With r²SCAN, we obtain for ordered RhSn<sub>1.5</sub>Si<sub>0.5</sub> (space group Fmm2) (remark: without LO-TO splitting) a highest zone-center phonon of 247 cm⁻¹.

With r²SCAN, we obtain for C<sub>4</sub>SiTa<sub>2</sub>W (space group P3m1) (-1.6% biaxial strain in the (0001) plane) (remark: without LO-TO splitting) a highest zone-center phonon of 752 cm⁻¹.

Calculations on Cs<sub>3</sub>IO (space group Pm-3m) with PET-MAD-S 1.6 (machine-learned potential) (remark: without LO-TO splitting) yield a highest zone-center phonon of 77 cm⁻¹.

Calculations on Be<sub>2</sub>CdSSe<sub>2</sub> (space group Cmc2<sub>1</sub>) with PBE0 (remark: without LO-TO splitting) yield a highest zone-center phonon of 534 cm⁻¹.